Computed values

DFT (r2SCAN) gives a (110)-oriented surface of La₂IrPd in P4/mmm (slab thickness = 7.6 Å) a near-Fermi-level density of states (DOS, window half-width ≈ 0.2 eV) of 0.539 states/eV per atom. hybrid DFT (HSE06) gives Nb₅W in C2/m a theoretical band-gap energy of 0.00 eV. r²SCAN+SOC predicts that a (010)-oriented surface of Pt₂AuZn₆ in C2/m (slab thickness = 7.6 Å) has a WF of 4.53 eV. DFT (LDA) predicts that a (101̄0)-oriented surface of Ti₅Si in R32 (slab thickness = 7.2 Å) has a WF of 3.41 eV. PET-OMat-S (machine-learned potential) predicts that Mn₃Ge in R3̄m has a G_VRH of 69.09 GPa, a VRH Young's modulus of 181.6 GPa, an elastic stiffness constant C11 of 290.2 GPa, an elastic stiffness constant C12 of 112.9 GPa, an elastic stiffness constant C13 of 85.38 GPa and an elastic stiffness constant C33 of 316.6 GPa. DFT (r2SCAN) gives Re incorporated on the Ti sublattice (Re_Ti) in TiRh₃ in Pm3̄m (site fraction 1/8) a ΔE_sub of 1.70 eV. DFT-PBEsol predicts that the (11-20) surface of Ho2O3 in P-3m1 (5.4 Å film) (remark: not the ground state) has a CBM depth below vacuum of 3.03 eV. EAM (force field) predicts that Pt3Au in Pmmm has a V/N of 16.2 Å³/atom.